Simulation summary

With PBE0-D3(BJ)//ωB97X-D3(BJ), we obtain for gaseous MnCp(CO)(NCMe) (name: (acetonitrile)(carbonyl)(cyclopentadienyl)manganese) (remark: the singlet is spin-contaminated, so the true gap is probably about twice this; a ground state's spin is unsure) a singlet energy relative to the triplet (without ZPE) of 0.38 eV.